Simulation summary

Formula & Symmetry & Case & Functional & Remark & Result \\
\hline
cubic gallium monoarsenide & - & Ni atom occupying a Ga lattice site, ground-state configuration in each charge state & DD-r2SCAN & - & relaxation volume (charge -1, Fermi level at the valence band top) -4.7 Å³; relaxation volume (charge -1, Fermi level at the conduction band bottom) -22.8 Å³; slope of the formation energy with tensile biaxial strain in the (001) plane (charge -1, Fermi level at the valence band top) 25 meV/%; slope of the formation energy with tensile strain under uniaxial stress along [110] (charge -1, Fermi level at the valence band top, minimum over orientations) -3 meV/%; slope of the formation energy with tensile strain under uniaxial stress along [110] (charge -1, Fermi level at the valence band top, maximum over orientations) 27 meV/% \\
rutile tin(IV) oxide & - & complex formed by a Sn-site vacancy and a Ta atom occupying a Sn lattice site, ground-state configuration in each charge state & HSE & not checked against measurements & relaxation volume (charge -2, Fermi level at the valence band top) 6.8 Å³; relaxation volume (charge -2, Fermi level at the conduction band bottom) -10.9 Å³ \\
zinc-blende aluminium arsenide & - & Si interstitial, most stable configuration on the diffusion path & HSE & not checked against measurements & relaxation volume (charge +2, Fermi level at the valence band top) 11.9 Å³; relaxation volume (charge +2, Fermi level at the conduction band bottom) 5.0 Å³ \\
monoclinic hafnium dioxide & P2$_1$/c & complex formed by a F interstitial and a Nb atom occupying a Hf lattice site, ground-state configuration in each charge state & DD-r2SCAN & not checked against measurements & relaxation volume (charge -1, Fermi level at the valence band top) 2.6 Å³; relaxation volume (charge -1, Fermi level at the conduction band bottom) 1.3 Å³ \\
α-Al2O3 & R-3c & Ca on Al's site next to Zn on Al's site, in its lowest form at each charge & r²SCAN & the pair may not be bound; not checked against measurements & relaxation volume (charge -2, Fermi level at the valence band top) 19.5 Å³; relaxation volume (charge -2, Fermi level at the conduction band bottom) 3.6 Å³; slope of the formation energy with tensile biaxial strain in the (001) plane (charge -2, Fermi level at the valence band top) -710 meV/%; slope of the formation energy with tensile strain under uniaxial stress along [100] (charge -2, Fermi level at the valence band top, minimum over orientations) -267 meV/%; slope of the formation energy with tensile strain under uniaxial stress along [100] (charge -2, Fermi level at the valence band top, maximum over orientations) -231 meV/% \\
germanium-I & - & complex formed by a substitutional Bi atom and a substitutional As atom, ground-state configuration in each charge state & DD-r2SCAN & - & relaxation volume (charge 0) 17.5 Å³; slope of the formation energy with tensile biaxial strain in the (001) plane (charge 0) -105 meV/%; slope of the formation energy with tensile strain under uniaxial stress along [110] (charge 0, minimum over orientations) -67 meV/%; slope of the formation energy with tensile strain under uniaxial stress along [110] (charge 0, maximum over orientations) -36 meV/% \\
β-trisilicon tetranitride & P6$_3$/m & complex formed by an Al atom occupying a Si lattice site and an Al atom occupying a Si lattice site, ground-state configuration in each charge state & DD-r2SCAN & not checked against measurements & relaxation volume (charge 0) 6.7 Å³; slope of the formation energy with tensile biaxial strain in the (001) plane (charge 0) -318 meV/%; slope of the formation energy with tensile strain under uniaxial stress along [100] (charge 0, minimum over orientations) -118 meV/%; slope of the formation energy with tensile strain under uniaxial stress along [100] (charge 0, maximum over orientations) -74 meV/% \\
zinc-blende CdTe & F-43m & Cl on Te's site next to a vacancy of Cd, in its lowest form at each charge & HSE & not checked against measurements & relaxation volume (charge +1, Fermi level at the valence band top) -2.8 Å³; relaxation volume (charge +1, Fermi level at the conduction band bottom) 10.9 Å³; slope of the formation energy with tensile biaxial strain in the (001) plane (charge +1, Fermi level at the valence band top, minimum over orientations) -19 meV/%; slope of the formation energy with tensile biaxial strain in the (001) plane (charge +1, Fermi level at the valence band top, maximum over orientations) 54 meV/%; slope of the formation energy with tensile strain under uniaxial stress along [110] (charge +1, Fermi level at the valence band top, minimum over orientations) -15 meV/%; slope of the formation energy with tensile strain under uniaxial stress along [110] (charge +1, Fermi level at the valence band top, maximum over orientations) 50 meV/% \\
cubic yttrium(III) oxide & - & In interstitial, most stable configuration on the diffusion path & r²SCAN & not checked against measurements & relaxation volume (charge +1, Fermi level at the valence band top) 19.1 Å³; relaxation volume (charge +1, Fermi level at the conduction band bottom) 23.4 Å³ \\
hafnium(IV) silicate (HfSiO$_4$) & I4$_1$/amd & complex formed by Si on the Hf site and a F atom occupying an O lattice site, ground-state configuration in each charge state & DD-r2SCAN & not checked against measurements & relaxation volume (charge -1, Fermi level at the valence band top) 8.6 Å³; relaxation volume (charge -1, Fermi level at the conduction band bottom) 4.7 Å³; slope of the formation energy with tensile biaxial strain in the (001) plane (charge -1, Fermi level at the valence band top) -147 meV/%; slope of the formation energy with tensile strain under uniaxial stress along [100] (charge -1, Fermi level at the valence band top, minimum over orientations) -74 meV/%; slope of the formation energy with tensile strain under uniaxial stress along [100] (charge -1, Fermi level at the valence band top, maximum over orientations) -64 meV/% \\
c-boron nitride & - & Br interstitial, most stable configuration on the diffusion path & GGA-PBEsol & not checked against measurements & relaxation volume (charge +1, Fermi level at the valence band top) 23.1 Å³; relaxation volume (charge +1, Fermi level at the conduction band bottom) 23.5 Å³ \\
argutite (germanium oxide) & - & Au atom occupying a Ge lattice site, ground-state configuration in each charge state & HSE & not checked against measurements & relaxation volume (charge 0) 9.8 Å³ \\
4H-SiC & P63mc & Al on Si's site next to Be on Si's site, in its lowest form at each charge & DD-r2SCAN & the spin is unsure; not checked against measurements & relaxation volume (charge -1, Fermi level at the valence band top) 3.6 Å³; relaxation volume (charge -1, Fermi level at the conduction band bottom) 3.1 Å³; slope of the formation energy with tensile biaxial strain in the (001) plane (charge -1, Fermi level at the valence band top) -9 meV/%; slope of the formation energy with tensile strain under uniaxial stress along [100] (charge -1, Fermi level at the valence band top, minimum over orientations) -24 meV/%; slope of the formation energy with tensile strain under uniaxial stress along [100] (charge -1, Fermi level at the valence band top, maximum over orientations) 38 meV/% \\
HfZrO4 & Pc & C on O's site next to C on O's site, an ordered alloy, in its lowest form at each charge & HSE & not checked against measurements & relaxation volume (charge +2, Fermi level at the valence band top) 7.6 Å³; relaxation volume (charge +2, Fermi level at the conduction band bottom) 11.1 Å³; slope of the formation energy with tensile biaxial strain in the (001) plane (charge +2, Fermi level at the valence band top) -98 meV/%; slope of the formation energy with tensile strain under uniaxial stress along [100] (charge +2, Fermi level at the valence band top) -3 meV/% \\
beta-gallia & - & complex formed by an O-site vacancy and a Be atom occupying a Ga lattice site, ground-state configuration in each charge state & DD-r2SCAN & not checked against measurements & relaxation volume (charge +1, Fermi level at the valence band top) -4.7 Å³; relaxation volume (charge +1, Fermi level at the conduction band bottom) 2.5 Å³; slope of the formation energy with tensile biaxial strain in the (001) plane (charge +1, Fermi level at the valence band top) 178 meV/%; slope of the formation energy with tensile strain under uniaxial stress along [100] (charge +1, Fermi level at the valence band top) 79 meV/% \\
tantalum(III) nitride (TaN) & P-6m2 & S diffusing interstitially, in its stable configuration S displaces N and occupies its site, at the highest-energy transition state for 3D diffusion, S coordinated by 3 Ta and 6 N & r²SCAN & rough, from a coarse k-mesh & relaxation volume 24.7 Å³ \\